Computed values

Crystal, System, Functional, Remark, Isotropic O-17 hyperfine coupling of the atom with the most spin (charge state -1) [MHz]
an In vacancy with added H near the interface of amorphous Al2O3 on amorphous In3GaZn2O8, 2.3 Å into the amorphous In3GaZn2O8 from interface 1, HSE06, one site in one model; this method missed its lab check, -86.7